DFT results

r²SCAN+rVV10 predicts that the band of the antisymmetric C-H stretch of CH3 bonded to C (6 modes per cell) at the reacting site after the step O-H* + Hf(NEtMe)4 → O-Hf(NEtMe)3* + HNEtMe on Si(100)-2×1 saturated with one OH and one H per dimer (OH groups aligned on one side of the row) (1.2 nm² cell) (remark: the product may have lower forms) has a harmonic wavenumber of the band's lowest mode of 3088 cm-1 and a harmonic wavenumber of the band's highest mode of 3099 cm-1.
r²SCAN+rVV10 gives the band of the umbrella of CH3 bonded to In (2 modes per cell) at the reacting site after the step O-H* + InMe3 → O-InMe2* + CH4 on (101)-oriented alpha-cristobalite SiO2 with 4.9 Q3 Si-OH surface sites per nm² (1.6 nm² cell) (remark: such values missed their lab check in r2SCAN+rVV10; the product may have lower forms) a harmonic wavenumber of the band's lowest mode of 1186 cm-1 and a harmonic wavenumber of the band's highest mode of 1192 cm-1.